Computed values

Within r²SCAN+D4, the Nb2VSe8S(001) surface (P21/m) is found to have a surface energy of 0.24 J m⁻².